## orthorhombic Nb12VAl3 (Pmmm)
r²SCAN results
calculated energy gap: 0.00 eV

## monoclinic Na3Ti2VTe6 (C2/m)
r2SCAN+rVV10 results
average Bader charge of Na: 0.84 e
average Bader charge of Ti: 1.50 e
average Bader charge of V: 1.13 e
average Bader charge of Te: -1.11 e

## Remeika phase La3Ru4Sn13
r²SCAN results
d_NN(Ru–Sn): 2.67 angstrom
nearest-neighbour spacing d(Sn–Sn): 3.04 angstrom
d_NN(La–Sn): 3.43 angstrom

## orthorhombic NaTl2MnBr5 (Cmc21)
r2SCAN+U+rVV10 results
d_NN(Mn–Br): 2.70 angstrom
d_NN(Na–Br): 2.72 angstrom
d_NN(Tl–Br): 3.19 angstrom

## tetragonal SrRuPdAs2 (I-4m2)
r²SCAN results
saturation magnetization: 0.014 T
spin polarisation at the Fermi level: 14 %

## monoclinic NaAgF3 (P21/c)
r²SCAN results
separation of the two highest valence bands in the VBM spin channel: 0.05 eV

## orthorhombic LaCuSnSe3 (Cmcm)
r2SCAN+rVV10 results
tin 5s band centre (filled states only, valence band top at zero): -5.84 eV
tin 5p occupation number per atom: 1.6
selenium 4p occupation number per atom: 4.6
selenium 4p band centre (filled states only, valence band top at zero): -2.68 eV

## orthorhombic ZnRh3O6 (Cmmm)
r²SCAN results
average Bader volume per Zn atom: 9.9 Å3
average Bader volume per Rh atom: 12.3 Å3
average Bader volume per O atom: 10.4 Å3